DFT results

Formula	Symmetry	Case	Theory	Remark	Result
Ge	Fd-3m	ordered alloy with B on 1 of 16 Ge sites, neutral Ge15B cell of symmetry F-43m, in tension along [111], other stresses relaxed	PBEsol	not checked against measurements; earlier instabilities weren't tested	ideal tensile strength (first peak of the true stress) 14.0 GPa; engineering tensile strain at the peak stress 16.1 %; change in the ideal tensile strength from the pure host's 3.2 %
w-GaN:Sc with Sc at 50% of cation sites	-	film orientation (0001), +2% biaxial strain, Ga24Sc24N48 simulation cell, one quasi-random structure	r2SCAN+rVV10	not checked against measurements	static permittivity perpendicular to c (at fixed strain) 11.60; static permittivity along c (at fixed strain) 19.36
2H-WSe2	-	Zn_i	DD-RSH-CAM	-	distance from the Zn atom to its nearest neighbour, Se (charge +2) 2.56 Å
HfO2 (polar orthorhombic Pca2₁) doped with Ba on 3.12% of the cation sublattice and charge-balanced by vacancies on 1.56% of O sites	-	(111) layer under equibiaxial strain of +2%, one Hf31BaO63 special quasi-random cell, domain-wall-free switching with interchange of spacer and polar sublayers	r²SCAN	the same calculation in r2SCAN+rVV10 missed its lab check; real films switch at far lower fields	intrinsic coercive field from the path's steepest slope (forward) 9.2 MV/cm; intrinsic coercive field from the path's steepest slope (backward) 8.7 MV/cm
isolated neutral Ca–Sc diatomic system	-	energy: CM frame, scattering: classical, potential: repulsive part, state: lowest found	scalar-relativistic r2SCAN	not checked against measurements	momentum-transfer cross section (at 100 eV) 3.48 Å²; momentum-transfer cross section (at 300 eV) 1.97 Å²; momentum-transfer cross section (at 1000 eV) 0.963 Å²; momentum-transfer cross section (at 3000 eV) 0.436 Å²
gaseous tris(dimethylamido)indium (In(NMe2)3)	-	N atom (bonded to 2 C and In; one of 3 alike), isolated molecule	r2SCAN on r2SCAN+rVV10 geometries	-	Bader charge of N (ground state) -1.25 e; Bader charge of N (with the core hole, counting its charge) -1.18 e
an isolated pair of neutral As and Nb atoms	-	lowest electronic state found, head-on collision, by centre-of-mass energy	scalar-relativistic ωB97M-V	not checked against measurements	distance of closest approach (at 1000 eV) 0.620 Å; distance of closest approach (at 3000 eV) 0.4432 Å
amorphous Si2N2O surface terminated with 1.7 NH2, 3.4 OH and 3.4 NH groups per nm²	-	reaction GeH4 → GeH3* + H* (with the H going to the surface's N or O, opening one of the surface's Si-N bonds), 1.18 nm² supercell, gas pressure 10 Pa	transition-state theory on HSE06-D3(BJ)//r2SCAN+rVV10	r2SCAN+rVV10 missed its lab check on sticking probabilities; an unconfirmed saddle; its edge-sharing tetrahedra may be unusually reactive; one patch of a glass that a learned potential made; the slab has a lower form; with estimated vibrations	log10 of the rate constant of the reaction from the adsorbed state in s⁻¹ (250 °C) -4.8
Cl-covered Si(001)-2×1, strained by −3.0% in its plane	-	reaction Ge (second layer) + Si (top layer) → Ge (top layer) + Si (second layer) (direct exchange between the top two layers; the two bonded atoms swap places directly, with no adatom or vacancy to help), 2.22 nm² cell	rev-vdW-DF2//r2SCAN+rVV10	not checked against measurements	reaction energy 0.31 eV
free-standing (110) slab of tetragonal (P42/nmc) HfO2 with 6 cation layers	-	indexed with a = 3.6 Å, b = 3.6 Å, c = 5.2 Å, coverage of 2 HF per 26 Å² on each surface	r2SCAN on r2SCAN+rVV10 geometries	not checked against measurements; it may have no barrier to the lower form; sensitive to the arrangement of H; only metastable	magnitude of the difference between its faces' vacuum levels 0.00 eV
Si at the Σ17 (410)[001] symmetric tilt grain boundary in fcc Cu	-	areal solute density 1.26 atoms/nm²	PBEsol	the same calculation in r2SCAN missed its lab check	segregation energy from its most stable site in bulk Cu (negative if bound) (most stable site) -0.33 eV
one Hf atom on substrate-free monolayer 1H-WS2 with a W-centred vacancy including three of its first-shell S atoms (cut from the top face)	-	-	RPBE on r2SCAN+rVV10 geometries	the same calculation in r2SCAN+rVV10 missed its lab check	binding energy (at its deepest site, against the free atom, positive if bound) 7.79 eV; energy relative to an adatom on the pristine sheet (at its deepest site) -6.46 eV
the reaction Al(N(CH3)2)Cl* → AlCl* + N(CH3)2* on Al/Sc-terminated Al3Sc(111)	-	-	harmonic transition-state theory on optB88-vdW//rev-vdW-DF2	the same calculation in rev-vdW-DF2 missed its lab check on barriers	log10 of the forward rate constant in s⁻¹ (200 °C) 6.2; log10 of the forward rate constant in s⁻¹ (300 °C) 7.5; log10 of the forward rate constant in s⁻¹ (400 °C) 8.3; log10 of the backward rate constant in s⁻¹ (300 °C, per site at unit coverages) 10.6
gas-phase dissociation Sn(allyl)Me3⁻ → SnMe3 + allyl⁻	-	-	ωB97M-V//ωB97X-D3(BJ)	not checked against measurements; the ion is at best metastable	dissociation energy at 0 K 1.35 eV
bare Mo(110) slab	-	reaction Hf(NMe2)4 → C8H23HfN4* + H* (by C-H scission; Hf(NMe2)4 = tetrakis(dimethylamido)hafnium) at a full inhibitor layer of acetylacetone (enol) (bound by Hacac → C5H7O2* + ½ H2; 3.3 per nm²), less one molecule per cell,, 1.54 nm² supercell	optB88-vdW//r2SCAN+rVV10	not checked against measurements; from a constrained structure, not a true saddle	transition-state energy (relative to the separated reactants) -0.02 eV; activation barrier (from the adsorbed state) 0.97 eV; shift of the transition-state energy by the inhibitor (inhibited less uninhibited surface, each at its best site) 2.76 eV
vacant N site near the interface of Si3N4 on both polar faces of Al0.25Ga0.75N	-	1.4 Å into the amorphous Si3N4 from interface 2, the N face, (000-1), of Al0.25Ga0.75N against Si3N4, total charge +2, reaction: H in the N vacancy → the vacancy + H on a nearby anion	HSE06 + transition-state theory with a kT/h prefactor	one path at one site in one model; not checked against measurements	log10 of the zero-point-corrected forward rate per second (at 125 °C) -0.2; log10 of the zero-point-corrected forward rate per second (at 400 °C) 5.4; log10 of the zero-point-corrected reverse rate per second (at 125 °C) -18.1; log10 of the zero-point-corrected reverse rate per second (at 400 °C) -5.2
gaseous Co(MeCp)H	-	name: hydrido(methylcyclopentadienyl)cobalt	ωB97M-V//ωB97X-D3(BJ)	the doublet is spin-contaminated, so the true gap may differ much	electronic energy of the doublet relative to the quartet 0.65 eV
a free-standing (011) film of 8 cation layers cut from non-polar orthorhombic (Pbcn) ZrO2	-	indexed on a 5.0 × 5.6 × 5.2 Å cell, with 2 H2O taken up on each face per 38 Å² cell	r2SCAN+rVV10	not checked against measurements; the Pbcn crystal isn't quite a minimum; it may have no barrier to the lower form; only metastable	mean bond length of O bound to 3 cations (at the surface) 2.13 Å; mean Bader charge of O bound to 3 cations (at the surface) -1.32 e; mean bond length of OH bound to 1 cation (at the surface) 2.01 Å; mean Bader charge of OH bound to 1 cation (at the surface) -0.65 e; mean bond length of OH bound to 2 cations (at the surface) 2.20 Å; mean Bader charge of OH bound to 2 cations (at the surface) -0.70 e
amorphous In-Ga-Zn oxide (In:Ga:Zn = 1:1:2)	-	O atom (bonded to 2 In and 2 Zn; 3.53 Å from the defect) at an O vacancy holding one H (charge +1; as H on metal; the missing O was bonded to 2 In and 2 Zn; nearest metals Zn at 1.8 Å, In at 2.1 Å, In at 2.3 Å, Zn at 2.5 Å and In at 3.1 Å)	r²SCAN	such values missed their lab check; a learned potential made the glass	quadrupole coupling C_Q of ¹⁷O -3.50 MHz; field-gradient asymmetry η 0.79
gas-phase dissociation GaMeF → GaF + CH3	-	-	CCSD(T)//ωB97X-D3(BJ)	not checked against measurements	bond dissociation energy at 0 K 0.68 eV
Nb on Mo's site in free-standing monolayer 2H-MoTe2	-	-	r2SCAN+rVV10	such values missed their lab check	transition level above valence band (0/-1) 0.36 eV; transition level below conduction band (0/-1) 0.81 eV; transition level relative to the vacuum level (0/-1) -4.71 eV
α-cristobalite SiO2(101) with 4.9 single Si-OH groups per nm²	-	reaction O-H* + PO(OMe)3 → O-PO(OMe)2* + MeOH (first ligand exchange), 1.63 nm² surface cell	r2SCAN+rVV10	-	H-O distance at the transition state (a bond that the reaction forms) 1.05 Å; P-O distance at the transition state (a bond that the reaction forms) 2.02 Å; O-H distance at the transition state (a bond that the reaction breaks) 1.44 Å; P-O distance at the transition state (a bond that the reaction breaks) 1.73 Å; lower bound on the transition state's imaginary frequency 426 cm-1
amorphous In-Ga-Zn oxide (In:Ga:Zn = 4:2:3)	-	Zn atom (bonded to 4 O; 3.55 Å from the defect) at interstitial H (charge -1; as H on metal; nearest metals In at 1.9 Å, Ga at 2.0 Å, Ga at 2.1 Å, Ga at 2.8 Å and Zn at 3.4 Å)	r²SCAN	such values missed their lab check; a learned potential made the glass; usually not the lowest form at this charge	quadrupole coupling C_Q of ⁶⁷Zn -25.1 MHz; field-gradient asymmetry η 0.86
non-crystalline In2O3	-	O atom (bonded to 3 In; 2.82 Å from the defect) at an O vacancy (charge 0; the missing O was bonded to 3 In; nearest metals In at 1.5 Å, In at 2.0 Å, In at 2.3 Å, In at 3.4 Å and In at 3.6 Å)	r²SCAN	such values missed their lab check; a learned potential made the glass; it may ionize in a larger cell	quadrupole coupling C_Q of ¹⁷O 4.38 MHz; field-gradient asymmetry η 0.81